Calculated properties

Calculations on the gas-phase reaction WH6 + H2O → WH5(OH) + H2 with r²SCAN-D4//PBE0-D3(BJ) (remark: not checked against measurements; the reactants first form a complex; the barrier from the reactants' complex may be much higher) yield an activation enthalpy at 298 K (one step, from separated reactants) of -39.4 kJ/mol.
Calculations on the gas-phase reaction Cu(iPr-amd) → Cu(CH3) + CH3CH(CH3)NC(CH3)NCHCH3 (iPr-amd: N,N'-diisopropylacetamidinate) with RPBE//PBE0-D3(BJ) (remark: the same calculation in ωB97M-V missed its lab check on main-group barriers) yield an activation enthalpy at 298 K (one step) of 73.3 kJ/mol.
Calculations on the gas-phase reaction HfCp2Cl2 + Si(OH)2(OSiH3)2 → Hf(OSi(OH)(OSiH3)2)CpCl2 + CpH (second reactant: a molecular model of a geminal silanol; surface modeled: silica) with ωB97M-V//ωB97X-D3(BJ) (remark: not checked against measurements) yield an activation enthalpy at 298 K (from separated reactants, singlet path) of 38.2 kJ/mol.
Calculations on the gas-phase reaction Ta(NtBu)(NEtMe)3 → Ta(NtBu)(NHMe)(NEtMe)2 + C2H4 with PBE0-D3(BJ) (remark: not checked against measurements) yield an activation enthalpy at 298 K (one step) of 271.6 kJ/mol and an activation entropy at 298 K and 1 bar (one step) of 1 J/(mol K).
With r²SCAN-D4//PBE0-D3(BJ), we obtain for the gas-phase reaction In(dmap)3 + H2O → In(OH)(dmap)2 + Hdmap (dmap: 1-dimethylamino-2-propoxo) (remark: not checked against measurements; the saddle lies below the separated products; the reactants first form a complex; the barrier from the reactants' complex may be much higher) an activation enthalpy at 298 K (one step, from separated reactants) of -29.3 kJ/mol.
With r²SCAN-D4//ωB97X-D3(BJ), we obtain for the reaction of CoCl2 with SiH4 to form Co(SiH3)Cl and HCl in the gas phase (remark: not checked against measurements; the saddle lies below the separated products) an activation enthalpy at 298 K (from separated reactants, quartet path) of 101.9 kJ/mol.
Calculations on the gas-phase ligand exchange Pt(CH3)2(cod) + SiH2Cl2 → Pt(CH3)(cod)Cl + SiH2ClCH3 (cod: 1,5-cyclooctadiene) with r²SCAN-D4//ωB97X-D3(BJ) (remark: not checked against measurements; part of the path wasn't followed, so the barrier may be higher) yield an activation enthalpy at 298 K (from separated reactants, singlet path) of 117.6 kJ/mol.
With ωB97M(2)//PBE0-D3(BJ), we obtain for the gas-phase reaction Pt(acac)2 + HF → PtF(acac) + Hacac (acac: acetylacetonato) (remark: not checked against measurements; the saddle lies below the separated products; a lower saddle may have been missed; the barrier from the reactants' complex may be much higher) an activation enthalpy at 298 K (one step, from separated reactants) of 109.0 kJ/mol.
Calculations on the gas-phase reaction Si(NMe2)4 + HF → SiF(NMe2)3 + HNMe2 with CCSD(T)//PBE0-D3(BJ) (remark: not checked against measurements; the barrier from the reactants' complex may be much higher) yield an activation enthalpy at 298 K (one step, from separated reactants) of 35.8 kJ/mol.
With PW6B95-D3(BJ)//ωB97X-D3(BJ), we obtain for the gas-phase ligand exchange TiF4 + SiH2Cl2 → TiHF3 + SiHCl2F (remark: not checked against measurements) an activation enthalpy at 298 K (from separated reactants, singlet path) of 82.1 kJ/mol.
Calculations on the gas-phase reaction ZnCl(OEt) → ZnCl(OH) + C2H4 with CCSD(T)//PBE0-D3(BJ) (remark: not checked against measurements) yield an activation enthalpy at 298 K (one step) of 252.1 kJ/mol.
Calculations on the gas-phase reaction Si(OCH3)3(CH2CH2CH3) + Si(OH)(CH3)(OSiH3)2 → Si(CH3)(OSiH3)2(OSi(OCH3)2(CH2CH2CH3)) + CH3OH (second reactant: a molecular model of a silanol beside a methyl; surface modeled: a low-k organosilicate) with PBE0-D3(BJ)//ωB97X-D3(BJ) (remark: not checked against measurements) yield an activation enthalpy at 298 K (from separated reactants, singlet path) of 48.1 kJ/mol.